First-principles data

crystal & case & method & lowest harmonic vibrational wavenumber [1/cm] \\
\hline
gaseous C9H27Ge3P (SMILES [CH3][Ge]([CH3])([CH3])[P]([Ge]([CH3])([CH3])[CH3])[Ge]([CH3])([CH3])[CH3]) & from the P21/c crystal, 4 f.u. per primitive cell, hypothetical, assumed isostructural with the Si analogue & rev-vdW-DF2 & 53 \\